{"compound": "AlGaO3", "space_group": "R3c", "method": "PBEsol", "max. Γ phonon freq. (computed cell) [cm-1]": 702.4}
{"compound": "ZnCdAs4", "space_group": "F222", "method": "PBE+D3(BJ)", "max. Γ phonon freq. (computed cell) [cm-1]": 267.8}